Calculated properties

the aqueous cleavage of the Ge-O bond of Ge(OH)3-OSi(OH)3 (a cluster model of SiGe's oxide) by H2O2 (keeping its O-O bond) (3 additional explicit H₂O, etchant at 1 mol L⁻¹, associative reaction path) was studied in ωB97M-V/C-PCM//B3LYP-D4 (remark: this method missed its lab check; the change with temperature is unreliable), where its common logarithm of the transition-state theory (TST) rate per bond per second in 1 molar etchant at 80 °C equals 3.3.
the attack of aqueous F⁻ on the oxide of SiGe (modeled by the Si(OH)3-OGe(OH)3 cluster) with rupture of the Si–O bond (3 additional explicit H₂O, etchant at 1 mol L⁻¹, associative reaction path) was studied in r2SCAN-D4/SMD//B3LYP-D4 (remark: this method missed its lab check; the change with temperature is unreliable), where its common logarithm of the transition-state theory (TST) rate per bond per second in 1 molar etchant at 80 °C equals 5.1.
Within r2SCAN-D4/SMD//B3LYP-D4, Zr–O bond cleavage in Zr(OH)2F-OZr(OH)3 (a cluster model of ZrO2) by HCl in aqueous solution (explicit solvation by 3 extra waters, 1 molar etchant in preassociated form, bond from metal to entering group formed first) (remark: this method missed its lab check; the change with temperature is unreliable; the metal has fewer neighbors than in many solids, so may react far more easily than its film; the metal may hold too few waters; ωB97M-V's barriers on metals are below measured ones; forms with a further bridge, which can be much lower, were left out) is found to have a log10 k (Eyring, per bond, k in s⁻¹, 80 °C, 1 M preassociated etchant) of 5.6.
hydrolytic Si–N scission by the acid H3O⁺(aq) in a Si(NHSiH3)3-NH2 cluster representing silicon nitride (3 additional explicit H₂O, etchant at 1 mol L⁻¹, associative reaction path) was studied in ωB97M-V/C-PCM//B3LYP-D4 (remark: this method missed its lab check; the change with temperature is unreliable; ωB97M-V's Si-N barriers are far below those from measured etch rates), where its common logarithm of the transition-state theory (TST) rate per bond per second in 1 molar etchant at 80 °C equals 6.9 and its common logarithm of the transition-state theory (TST) rate per bond per second in 1 molar etchant at 160 °C equals 7.8.
Within PBE0-D3(BJ)/SMD//B3LYP-D4, the aqueous oxidation of the Si-Ge bond of Si(GeH3)(OH)2-GeH3 (a cluster model of SiGe) by H2O2 with H3O⁺ (3 further explicit waters, etchant at 1 mol/L, its parts already together, multistep oxidation) (remark: this method missed its lab check; the change with temperature is unreliable; ωB97M-V's barriers for Ge and SiGe are far above those from measured etch rates) is found to have a log10 k (Eyring, per bond, k in s⁻¹, 80 °C, 1 M preassociated etchant) of 1.8.
Sn–O bond cleavage in Sn(OH)3-OSn(OH)3 (a cluster model of SnO2) by HCl in aqueous solution (explicit solvation by 3 extra waters, 1 molar etchant in preassociated form, bond from metal to entering group formed first) was studied in r2SCAN-D4/SMD//B3LYP-D4 (remark: this method missed its lab check; the change with temperature is unreliable; the metal has fewer neighbors than in many solids, so may react far more easily than its film; the metal may hold too few waters; ωB97M-V's barriers on metals are below measured ones; forms with a further bridge, which can be much lower, were left out), where its log10 k (Eyring, per bond, k in s⁻¹, 80 °C, 1 M preassociated etchant) equals 5.8.
Within LC-ωPBE-D3(BJ)/SMD//B3LYP-D4, the breaking of the P–O linkage by HF in water for phosphosilicate glass modeled as the PO(OH)2-OSi(OH)3 cluster (3 additional explicit H₂O, etchant at 1 mol L⁻¹, associative reaction path) (remark: this method missed its lab check; the change with temperature is unreliable) is found to have a common logarithm of the transition-state theory (TST) rate per bond per second in 1 molar etchant at 80 °C of -4.8.
the aqueous oxidation of the Si-Si bond of Si(OSiH3)2(SiH3)-SiH3 (a cluster model of silicon under its native oxide) by H2O2 (3 more waters included explicitly, 1 mol dm⁻³ etchant, oxidation proceeds stepwise) was studied in PBE0-D3(BJ)/SMD//B3LYP-D4 (remark: this method missed its lab check; the change with temperature is unreliable), where its common logarithm of the transition-state theory (TST) rate per bond per second in 1 molar etchant at 80 °C equals -1.9.
Within DLPNO-CCSD(T)/CBS//B3LYP-D4 plus ωB97M-V/SMD solvation, the aqueous cleavage of the B-F bond of [B(OH)3-F]⁻ by acid hydrolysis with H3O⁺ (3 further explicit waters, etchant at 1 mol/L, dissociative path) (remark: this method missed its lab check; the change with temperature is unreliable) is found to have a common logarithm of the transition-state theory (TST) rate per bond per second in 1 molar etchant at 80 °C of 5.8 and a common logarithm of the transition-state theory (TST) rate per bond per second in 1 molar etchant at 160 °C of 5.9.
Within PBE0-D3(BJ)/SMD//B3LYP-D4, the aqueous oxidation of the Si-H bond of SiH(SiH3)2-H (a cluster model of silicon) by HOCl (3 further explicit waters, etchant at 1 mol/L, one-step oxidation) (remark: this method missed its lab check; the change with temperature is unreliable; B3LYP-D4 and ωB97M-V disagree, so the saddle may be misplaced) is found to have a common logarithm of the transition-state theory (TST) rate per bond per second in 1 molar etchant at 80 °C of -5.3.
Within ωB97M-V/C-PCM//B3LYP-D4, Si(CH3)(OH)2–OSi(OH)3 + HF (aqueous Si–O cleavage, low-k organosilicate cluster model) (3 additional explicit H₂O, etchant at 1 mol L⁻¹, associative reaction path) (remark: this method missed its lab check; the change with temperature is unreliable) is found to have a common logarithm of the transition-state theory (TST) rate per bond per second in 1 molar etchant at 80 °C of -0.7.
aqueous-phase Si–O bond scission by HF + H3O⁺ in the SiO2 model cluster Si(OSiH3)F2-OSiH3 (3 extra explicit H2O, [preassociated etchant] = 1 M, associative mechanism) was studied in DLPNO-CCSD(T)/CBS//B3LYP-D4 plus ωB97M-V/SMD solvation (remark: this method missed its lab check; the change with temperature is unreliable), where its log10 k (Eyring, per bond, k in s⁻¹, 80 °C, 1 M preassociated etchant) equals 2.5.